First-principles data

Q: What does r2SCAN give for the scandium zirconium nitride Sc13Zr2N16 (space group #139)?
A: The density is 4.49 g/cm³, the energy above competing phases is 92 meV/atom, the cohesive energy is 6.55 eV/atom and the states at Fermi level is 0.15 per eV per atom.

Q: What does G₀W₀@r2SCAN give for ordered MgTe0.5Se0.5 (space group #160) (start: r²SCAN)?
A: The least direct gap by G0W0 from r2SCAN is 3.58 eV and the excess of the least direct gap over the band gap by G0W0 from r2SCAN is 0.00 eV.

Q: What does r2SCAN give for the Ta-Re-Pt compound Ta5Re2Pt2 (space group #139)?
A: The shear modulus is 119 GPa and the Young's modulus is 309 GPa.

Task: estimate the r2SCAN result for Sc3ZrC2NH2 (space group R3m).
Answer: formation energy -1.09 eV per atom

Q: What does r2SCAN give for the Na-Pd-Ag compound NaPd6Ag (space group #194)?
A: The shear modulus is 42 GPa and the Young's modulus is 115 GPa.

Q: What does r2SCAN give for H at an interstitial site in GdTi4C2O4 (space group #10)?
A: The binding energy of one added H atom is -1.01 eV, the volume that one added H atom takes up is 2.2 Å³ and the change of the cell's net moment with one H atom added is -0.40 μB.

Q: What does r2SCAN give for Sr16Bi7PdSc7HfO48 (001) (space group #2) (remark: may be polar)?
A: The surface energy is 1.19 J/m².

Q: What does r2SCAN+rVV10 give for ZnGa2SnAs4 (space group I-42m)?
A: The formation energy is -0.34 eV per atom.